| formula | space group | case | functional | remark | result |
|---|---|---|---|---|---|
| low-density amorphous InGaZnO₄ (5.24 g/cm³) | - | O atom (bonded to 2 Ga and 1 Zn; 3.13 Å from the defect) at an O vacancy (charge 0; the missing O was bonded to 2 Ga and 1 Zn; nearest metals Ga at 1.6 Å, Ga at 1.7 Å, Zn at 2.6 Å, Ga at 3.3 Å and Zn at 3.5 Å) | LAK on r2SCAN geometries | such values missed their lab check; a learned potential made the glass | ¹⁷O quadrupole coupling C_Q (eQV_zz/h) 5.10 MHz |
| monoclinic zirconium dioxide | P2₁/c | fluorine substituting for oxygen, charge-state-specific ground-state geometry | DFT-HSE06 | not checked against measurements | lowest principal elastic dipole moment at charge +1 and E_F = E_v (positive sign: defect expands the lattice) -2.7 eV; middle principal elastic dipole moment at charge +1, Fermi level at VBM (sign convention: positive expands the crystal) 2.5 eV; largest principal elastic dipole component, q = +1, Fermi level referenced to and set at the VBM (positive sign for lattice dilation) 2.8 eV |
| one H₂S molecule on free-standing graphene with a single-ring six-atom vacancy cluster edged by 6 C-H groups (one H per rim carbon) | - | - | r2SCAN+rVV10 | - | ΔZPVE at the translocation transition state (free gas as reference) 0.112 eV |
| unsupported (-111) nanosheet comprising 5 cationic layers of m-HfO₂ (P21/c) | - | surface oxygen replaced by fluorine (2 F per O), 1 O exchanged per side per 44 Å² | one-shot HSE06 on r2SCAN+rVV10 orbitals and geometries | not checked against measurements | surface energy per unit area (mean of both faces, relative to the crystal and free HF and H2O at 0 K) 0.32 J/m²; relative energy (references: monoclinic P21/c bulk, free HF and free H₂O, 0 K) 85.8 meV per cation; reaction energy ΔE_r of the pristine film with HF, releasing H₂O, per O replaced by 2 F (negative if favourable) -2.214 eV; change in ionization potential relative to the bare film (from the bulk VBM, averaged over both surfaces) 0.11 eV |
| N_O in a stack of (001)-oriented m-HfO₂ between (001)-oriented TaN electrodes | - | interface #1, 8.9 Å from the electrode's outermost atomic layer, in the monoclinic phase of HfO₂, CN = 3 (Hf), 7.5×10¹³/cm² | DFT-HSE06 | one site in one model | defect charge q for the Fermi level at that of the electrode -1 e; closest-neighbor bond length of the N atom, to Hf 1.99 Å |
| a-Ga-Zn-O (cation ratio Ga:Zn = 2:1) | - | O atom (bonded to 3 Ga at 1.83 to 2.04 Å), defect-free, melt-quenched sample 1 | HSE06 on r2SCAN geometries | such values missed their lab check; a learned potential made the glass | ¹⁷O quadrupole coupling C_Q (eQV_zz/h) 5.77 MHz |
| a-Ga-Zn-O (cation ratio Ga:Zn = 1:5) | - | Zn atom (bonded to 4 O; 3.67 Å from the defect) at an O vacancy holding one H (charge +1; as H on metal; the missing O was bonded to 4 Zn; nearest metals Zn at 1.7 Å, Zn at 2.1 Å, Zn at 2.8 Å, Zn at 3.2 Å and Zn at 3.6 Å) | DFT-r2SCAN | not checked against measurements; a learned potential made the glass; includes a lasting rearrangement of the glass; without the cell's charged background, about 0.2 eV higher per unit of positive charge; with the core hole its sign may differ | initial-state contribution to the Zn 1s binding energy shift from the average over Zn atoms in the defect-free film -0.15 eV; Zn 1s binding energy shift in the initial-state approximation, relative to the same atom without the defect -0.04 eV |
| gaseous Se(NEtMe)(OH)⁺ | - | doublet, cation of: (ethylmethylamido)(hydroxo)selenium | ωB97X-D3(BJ) | the ion is at best metastable | interatomic distance d(Se-N) 1.775 Å; interatomic distance d(Se-O) 1.739 Å; angle subtended at Se by N and O 100 degrees |
| polar Pca2₁ phase of HfO₂ with 3.12 cat.% Be and compensating vacancies on 1.56% of O sites | - | fully relaxed, one Hf₃₁BeO₆₃ SQS, uniform shift-across (SA) switching path through Pbcm, O passing through the cation planes | HSE06 on r2SCAN+rVV10 geometries | - | computed E_gap (at the transition state) 4.89 eV |
| fifth intermediate in the aqueous cleavage of the Si-N bond of Si(NH2)2F-NHSiH3 (a cluster model of silicon nitride) by water | - | 4 further explicit waters, in pure water, associative path; at this point: adduct | B3LYP-D4/C-PCM | - | length of the Si–N bond to the leaving group 2.030 Å; Si–O distance to the incoming group 1.594 Å; angle between the newly bound group and the leaving group at the reaction center 91 degrees |
| Ti substituting for Si at the (110) twin boundary in MnP-type NiSi | - | 2.94 solute atoms per nm² | DFT-r2SCAN | - | nearest-neighbor Ti-Ni distance (shortest) 2.43 Å; nearest-neighbor Ti-Si distance (shortest) 2.51 Å; QTAIM (Bader) atomic charge of the Ti solute 1.42 e; normal expansion relative to the clean grain boundary 0.08 Å |
| bare Cu(111) | - | reaction MoCl5 → MoCl4* + Cl* (dissociative adsorption), 0.88 nm² cell | transition-state theory on rev-vdW-DF2//r2SCAN+rVV10 | r2SCAN+rVV10 missed its lab check on barriers | log10 of the surface reaction rate constant in s⁻¹, starting from the adsorbed state, at 100 °C 9.6; log10 of the surface reaction rate constant in s⁻¹, starting from the adsorbed state, at 200 °C 10.2; log10 of the surface reaction rate constant in s⁻¹, starting from the adsorbed state, at 300 °C 10.7; log10 of the surface reaction rate constant in s⁻¹, starting from the adsorbed state, at 400 °C 11.0 |
| otherwise clean GaAs(001)-c(4×4)α | - | reaction CH3* → CH3(g) (desorption of a radical) at a surface Ga atom, a neighbouring As bears nothing, the dimer is the middle one of its block, 1.28 nm² cell | r2SCAN+rVV10 | not checked against measurements | desorption energy (E_des) 1.86 eV |
| gas-phase reaction Cu(thd)2 → Cu(thd) + thd | - | thd: 2,2,6,6-tetramethyl-3,5-heptanedionato | PBE0-D3(BJ) | not checked against measurements | ΔH_diss(298 K) of the bond 324.8 kJ mol⁻¹; ΔS of reaction at T = 298 K and p = 1 bar 227 J/(mol K) |
| the gas-phase oxidative addition Ni(CO)3 + CH3OH → NiH(CH3O)(CO)3 | - | - | CCSD(T)//ωB97X-D3(BJ) | the same calculation in ωB97M-V missed its lab check on activation energies; a large T1 diagnostic; a far lower saddle may exist; its basis overbinds saddles with such heavy atoms, so the barrier is probably too low | enthalpic barrier at 298 K from infinitely separated reactants along the singlet reaction path 145.2 kJ mol⁻¹ |
| gaseous W(CO)5⁻ | - | doublet, anion of: pentacarbonyltungsten | ωB97X-D3(BJ) | - | zero-point energy E_ZP 1.097 eV |
| amorphous multicomponent oxide with In, Ga and Zn cations in a mole ratio of 2:1:2 | - | Zn atom (bonded to 4 O; 2.88 Å from the defect) at an O vacancy (charge +2; the missing O was bonded to 2 In and 2 Zn; nearest metals Zn at 1.8 Å, In at 2.3 Å, Zn at 2.9 Å, In at 2.9 Å and Zn at 3.2 Å) | DFT-r2SCAN | such values missed their lab check; a learned potential made the glass | C_Q(⁶⁷Zn) -14.1 MHz; η (EFG) 0.76 |
| bilayer of α-In2Se3-type Ga2Se3 (fourfold side down) in AbBcA AcCbA stacking | - | stacking notation starts at the bottom, capitals mark anions | r2SCAN+rVV10 | not checked against measurements | energy relative to AbBcA BaAcB stacking 76.32 meV per unit cell; van der Waals gap (distance between facing atomic planes) 3.959 Å; Δφ (electrostatic potential in vacuum, above minus below) -2513.0 mV |
| gaseous Ru(CO)3(tBu-dad)⁺ | - | doublet, cation of: tricarbonyl(1,4-di-tert-butyl-1,4-diazabutadiene)ruthenium | ωB97X-D3(BJ) | - | zero-point energy E_ZP 8.696 eV |
| interstitial S impurity at the asymmetric Σ75 grain boundary (3 -4 0)/(2 -11 10) of bcc Mo, misorientation angle 52.2° | - | site at rank 1 of 93 in descending stability according to a machine-learned interatomic potential, solute atoms per area 0.67 nm⁻² | PBEsol + Landauer transport | the same calculation in r2SCAN missed its lab check on pure metals' clean boundaries | excess specific resistance relative to the clean boundary 0.020 fΩ m²; ASR (area-specific resistance) 0.926 fΩ m²; mean electron reflectivity seen from the (3 -4 0) grain 53.3 %; mean electron reflectivity seen from the (2 -11 10) grain 52.6 %; areal Landauer conductance 0.5718 ×10¹⁵ S/m² |
| reaction HCOOH* → HCO* + OH* on Ru(0001) precovered with 1.3 (EtCp) per nm² | - | supercell area of 1.59 nm² | harmonic transition-state theory on r2SCAN+rVV10//rev-vdW-DF2 | the same calculation in rev-vdW-DF2 missed its lab check on clean surfaces' barriers; an adsorbed state may be short-lived | log10 of the backward rate constant in site⁻¹ s⁻¹ at 300 °C and unit coverages 4.0 |
| gaseous Rh(allyl)(CO)3 | - | name: (allyl)tricarbonylrhodium | ωB97X-D3(BJ) | - | shortest distance from the central rhodium atom to a ligand carbon atom 1.928 Å; longest Rh–C distance from the central atom to a ligand 2.184 Å; minimum bond angle θ(C–Rh–C) 96 degrees; θ_max(C–Rh–C) 107 degrees; smallest C-Rh-allyl angle 107 degrees; largest C-Rh-allyl angle 120 degrees |
| Si | Fd-3m | ordered alloy with B on 1 of 32 Si sites, neutral Si31B cell of symmetry I-43m, in tension along [111], other stresses relaxed | DFT-r2SCAN | past the peak, where the crystal may have given way | lateral strain normal to both the tensile axis and [1-10] at 17.2% elongation -1.6 % |
| 4H-silicon carbide | P6₃mc | molybdenum interstitial defect, charge-state-specific ground-state geometry | DD-r2SCAN | not checked against measurements | charge-state +1 relaxation volume, Fermi level pinned to the valence band edge 14.8 Å3; relaxation volume at charge +1, Fermi level at the bottom of the conduction band 15.3 Å3; dΔE_f/dε for (001) in-plane biaxial strain (positive in tension), q = +1, ε_F = 0 at the VBM -513 meV/%; formation energy strain slope, uniaxial tension ∥ [100], q = +1, E_F − E_VBM = 0 -205 meV/% |
| α-cristobalite SiO₂(101) terminated by 4.9 non-geminal single silanol groups per nm² | - | reaction O-H* + SiMe3Cl + MeNH2 → O-SiMe3* + MeNH2·HCl (first ligand exchange), 1.63 nm² supercell | RPBE//r2SCAN+rVV10 | not checked against measurements | joint adsorption energy of the two molecules in the pre-reaction state, bound if negative -0.17 eV; reaction energy from separated reactants to separated products -0.25 eV; reaction energy at the most stable site found, from separated reactants to separated products -0.25 eV; energy of the adsorbed products relative to the separated reactants, before desorption -0.62 eV; energy needed to release the adsorbed product into the gas phase 0.38 eV |
| the gas-phase ligand exchange RhCl(CO)2 + SiH(CH3)3 → RhH(CO)2 + SiCl(CH3)3 | - | - | transition-state theory with Eckart tunneling on ωB97M-V//ωB97X-D3(BJ) | not checked against measurements; overstated, as the saddle lies below the reactants | log₁₀[k_∞(100 °C)/(cm³ molec⁻¹ s⁻¹)] -9.5; log₁₀[k_∞(200 °C)/(cm³ molec⁻¹ s⁻¹)] -9.8; log₁₀[k_∞(300 °C)/(cm³ molec⁻¹ s⁻¹)] -10.5; log₁₀[k_∞(400 °C)/(cm³ molec⁻¹ s⁻¹)] -11.1 |
| gas-phase dissociation Ru(tBu-dad) → Ru + tBu-dad | - | tBu-dad: 1,4-di-tert-butyl-1,4-diazabutadiene | ωB97M-V//ωB97X-D3(BJ) | not checked against measurements; a ground state's spin is unsure; an atom's spin-orbit lowering may be too small | bond cleavage energy at 0 K 2.30 eV |
| entrance-channel complex of the protolysis AlCl₃(g) + CH₃CH(CH₃)OH(g) → Al(CH₃CH(CH₃)O)Cl₂(g) + HCl(g) | - | singlet state | PW6B95-D3(BJ)//ωB97X-D3(BJ) | not checked against measurements | ΔH(298 K) relative to separated reactants -140.8 kJ mol⁻¹ |
| Li-Ga compound Li₂Ga | Cmcm | structure optimized with r2SCAN, axes chosen so that b > a > c | HSE06 + Boltzmann transport with a constant mean free path | the same calculation in r2SCAN missed its lab check | apparent carrier concentration from the magnitude of the mean Hall coefficient at 295 K 4.72 ×10²² cm⁻³; Hall mobility per nm of mean free path at 295 K 0.835 cm² V⁻¹ s⁻¹ |
| F_O in a stack of (001)-oriented m-HfO₂ between (001)-oriented Ti₃AlC electrodes | - | distance to the outermost electrode plane 2.7 Å, interface 1, neighbours: 2 Hf, 1 Ti, sheet density 7.5×10¹³ cm⁻² | LAK | one site in one model; the defect moves or rebonds away from this site; not checked against measurements | formation energy at the Fermi energy of the electrode, using F₂ and O₂ molecules as chemical potential references 0.65 eV |
| H-transfer step from adsorbed CH₂CHC(O)CHCHCHC to the Rh(111) surface, CH₂CHC(O)CHCHCHC* → CH₂CHC(O)CHCCHC* + H* | - | - | RPBE//rev-vdW-DF2 | - | transition-state energy relative to the adsorbed reactant 0.68 eV |
| isolated Rb⁰–Ta⁰ atom pair | - | collision: head-on, energy: CM frame, electronic state: lowest found | scalar-relativistic LDA | not checked against measurements | distance of closest approach at 300 eV 0.931 Å; distance of closest approach at 1000 eV 0.687 Å; distance of closest approach at 3000 eV 0.508 Å |